Simulation summary

## ordered Ta0.5Nb0.5Co2 in F-43m
SCAN results
DOS near EF (about ±0.4 eV): 0.914 states/eV per atom
max. atomic spin moment ms: 1.377 μ_B

## Pa3Sb4 in I-43d, neutral Sb vacancy (V_Sb), cell size N_atoms = 28
DFT-r2SCAN results
DOS near EF (about ±0.4 eV): 2.481 states/eV per atom

## ordered Ta0.75Nb0.25SiC2 in P3m1
DFT-r2SCAN results
DOS near EF (about ±0.4 eV): 0.220 states/eV per atom

## Nb3B2 in P4/mbm, C atom occupying a B lattice site (C_B), substituted fraction x = 1/12
DFT-r2SCAN results
DOS near EF (about ±0.4 eV): 0.281 states/eV per atom

## TiMo3CN3 in P3m1
DFT-r2SCAN results
DOS near EF (about ±0.4 eV): 0.484 states/eV per atom

## WMoAl10 in P312, neutral Al vacancy (site 4 of 5), 36-atom cell
DFT-r2SCAN results
DOS near EF (about ±0.4 eV): 0.260 states/eV per atom

## CdSnSeTe in R3m
SCAN results
DOS near EF (about ±0.4 eV): 0.141 states/eV per atom

## B20 nickel monosilicide in P213, Bi atom occupying a Si lattice site (Bi_Si), 6.25% Bi substitution
DFT-PBEsol results
DOS near EF (about ±0.4 eV): 0.355 states/eV per atom

## ordered PbGeS1.5Te1.5 in Cm
DFT-PBEsol results
DOS near EF (about ±0.4 eV): 0.432 states/eV per atom

## PbZrSe2S in Cm
DFT-PBE results
remark: doubtful: the average over energy may be far from the value at the Fermi level itself, and can even change the other way
DOS near EF (about ±0.4 eV): 0.279 states/eV per atom

## orthorhombic silver difluoride
DFT (LDA) results
DOS near EF (about ±0.4 eV): 0.590 states/eV per atom

## NdMn6SiGe5 in P-6m2
DFT-PBE results
DOS near EF (about ±0.4 eV): 0.903 states/eV per atom
spin polarization near the Fermi level: 38.95 %
max. atomic spin moment ms: 2.762 μ_B
mixing energy relative to NdMn6Ge6 and NdMn6Si6 in the P6/mmm structure: -5.866 meV atom⁻¹